Calculations on the (001) surface of Mg2PdSn2 (I41/amd) (9.8 Å film) with DFT (PBEsol) yield a work function of 3.96 eV.
With vdW-DF, we obtain for a (110) slab of cubic FeRhTaZn (F-43m) (10.6 Å slab) a work function of 4.47 eV.
Calculations on a (11-20) slab of hexagonal MoN<sub>2</sub>Ta (P-6m2) (4.3 Å slab) with HSE06 hybrid DFT yield a work function of 3.67 eV.
Calculations on the (010) surface of Sc5MoN6 (C2/m) (14.0 Å film) with HSE12s yield a work function of 2.45 eV.
With HSEsol, we obtain for substitutional I on the Te site (site 2 of 4) in a sheet of MoTaTe<sub>4</sub> (1-in-24 replacement) (remark: doubtful) a work function of 5.11 eV.
With r2SCAN meta-GGA, we obtain for a (100) slab of tetragonal AuMgZn<sub>2</sub> (I-4m2) (6.1 Å slab) (remark: doubtful) a work function of 4.09 eV.
Calculations on the (110) surface of TiPt (P4/mmm) (5.9 Å film) with HSE06 hybrid DFT yield a work function of 4.37 eV.
With TPSS, we obtain for a 2D form of rhombohedral antimony monophosphide (R3m) (5L) (remark: doubtful) a work function of 3.75 eV.
Calculations on a (110) slab of tetragonal Al<sub>5</sub>RhRu<sub>4</sub> (P4/mmm) (8.4 Å slab) with HSE06 hybrid DFT yield a work function of 4.89 eV.
With DFT (PBEsol), we obtain for a (100) film of BaMg2Ge2 (about 9 Å thick) a work function of 3.20 eV.
With HSE06 hybrid DFT, we obtain for a (010) slab of monoclinic C<sub>4</sub>HfMoTi<sub>2</sub> (C2/m) (7.7 Å slab) a work function of 3.74 eV.
Calculations on the (010) surface of FrRbO4 (C2/m) (8.5 Å film) with r2SCAN meta-GGA yield a work function of 3.65 eV.